DFT results

Ti2V2CN3 (R-3m), (11-20) surface, 5.9 Å film by HSE (remark: doubtful: it includes the strain energy of another functional's geometry) -> surface energy per unit area 2.53 J/m²
C1 Ge4 Si4 Sn1 (P1, no. 1) by GGA-PBEsol (remark: doubtful: the gap is so narrow that the bands may be inverted) -> reciprocal of the direction-averaged inverse hole effective mass 0.149 m_e
(100)-oriented Bi1 La2 N1 surface (P4/nmm, no. 129), d_slab = 9.5 Å by BEEF-vdW (remark: doubtful: it includes the strain energy of another functional's geometry) -> surface energy per unit area 0.77 J/m²
CdZnTe2 (Pmc21), (110) surface, 3.8 Å film by HSE12 -> VBM depth below vacuum 6.04 eV
TiIrSi (Pnma) by vdW-DF-cx -> density of states within about 0.4 eV of the Fermi energy 0.650 states/eV per atom
Mo1 Se4 V1 (Pmma, no. 51), neutral antisite Se on the vanadium sublattice (Se_V), periodic cell with 24 atoms by TM (remark: doubtful) -> cell spin magnetic moment 1.919 μ_B
Ge7Si4C (Cm), neutral Ge vacancy (site 6 of 7), 36-atom cell, from the pure elements by PET-MAD-S 1.6 (machine-learned potential) -> E_form 3.23 eV
WCo4 (I4/m) by PBEsol+DMFT -> calculated bandgap 0.00 eV